Simulation summary

crystal  symmetry  theory  enthalpy of formation [eV per atom]
InLiO  P4/mmm  AM05  -1.09